DFT results

TiMoN2 [Pmm2], neutral N vacancy (next to 4 Mo and 2 Ti), 32-atom cell by r2SCAN -> density of states within about 0.4 eV of the Fermi level 0.258 states/eV per atom